According to DFT (PBEsol), LiBiCl6 (R-3) (+2% uniaxial strain along [0001], other dimensions held) has an avg. NN distance r_NN of 2.520 Å, a shortest bond length from Bi to its first coordination sphere of 2.511 Å and a longest Bi bond length in the first coordination shell of 2.511 Å.